Simulation summary

Calculations on hexagonal Ca₃AgHf₃F₂₀ in P6₃/m, #176 with r²SCAN yield a hole mass (along c) of 0.21 m_e.

Calculations on K2Np3O8(SeO3)2 in P-1 with r2SCAN+U yield an other spins edge below the valence band top of 0.00 eV and an other spins edge above the conduction band bottom of 0.18 eV.

Calculations on Ba2TiGe2O8 in P4bm with r²SCAN yield an electron mass (in the ab plane) of 3.0 m_e and an electron mass (along c) of 11 m_e.

Calculations on monoclinic NaNpBr₅ in C2/c, #15 with r2SCAN+rVV10 shifted to the HSE06 gap yield a refractive index at 589 nm (at 54° from c) of 1.87, a refractive index at 589 nm (along b) of 1.98 and a refractive index at 589 nm (at 29° from a) of 1.99.

With r2SCAN+rVV10, we obtain for C12H17NO3 in P-1 an electron density of states mass of 5.1 m_e, an effective density of conduction states at 300 K of 2.9e+20 per cm³, a distance to the next conduction band of 0.17 eV, a hole mass of 17 m_e, a hole density of states mass of 12 m_e and an effective density of valence states at 300 K of 9.9e+20 per cm³.

Calculations on Ag5AuTe3 in C2/c with r²SCAN yield a volume of 24 Å³ per atom.

Calculations on orthorhombic Cr₅Rh₆Al in Immm, #71 with r²SCAN yield a volume of 14 Å³ per atom.

Calculations on Mg2RhAg2 in Cmmm with r²SCAN yield a formation energy of -0.2 eV per atom.

With r²SCAN, we obtain for tetragonal Mg₃Ga₂ in P4/mbm, #127 a resistivity times mean free path along worst axis of 15.2 ×10⁻¹⁶ Ω m².

Calculations on LiMgPdSn-type VFeCoAl with r²SCAN yield a plasma frequency of 3.47 eV, a rms Fermi velocity of 3.98 ×10⁵ m/s and a resistivity times mean free path of 17.0 ×10⁻¹⁶ Ω m².

With r²SCAN, we obtain for monoclinic Zr₄CO in P2/m, #10 an interband ε2 (0.5 eV) of 39, an interband ε2 (0.75 eV) of 29, an interband ε2 (1 eV) of 26, an interband ε2 (1.25 eV) of 22, an interband ε2 (1.5 eV) of 18 and an interband ε2 (2 eV) of 16.

Calculations on blödite-type Na₂Cd(SO₄)₂·4H₂O with r²SCAN yield a bulk over shear modulus of 1.95, a longitudinal sound speed of 4.70 km/s, a transverse sound speed of 2.59 km/s, a mean sound speed of 2.89 km/s, a Debye temperature of 395 K and a minimum lattice thermal conductivity of 1.2 W/(m K).

Calculations on orthorhombic HfBi in Cmcm, #63 with r²SCAN yield a mean interband ε2 from 800 to 2500 nm of 28.

With r²SCAN, we obtain for cubic YScCu₄ in F4̄3m, #216 a permittivity at 633 nm (ε1) of -2.5 and a permittivity at 633 nm (ε2) of 13.

With r²SCAN, we obtain for CaMg7Ni5 in Imm2 a states at the Fermi level per eV per atom of its element (Ca 3d) of 0.50 and a states at the Fermi level per eV per atom of its element (Ni 3d) of 0.55.

With r²SCAN, we obtain for tetragonal La₃Pd₇Ga₂ in I4/mmm, #139 an interband ε2 (0.5 eV) of 48, an interband ε2 (0.75 eV) of 36, an interband ε2 (1 eV) of 25, an interband ε2 (1.25 eV) of 18, an interband ε2 (1.5 eV) of 19 and an interband ε2 (2 eV) of 17.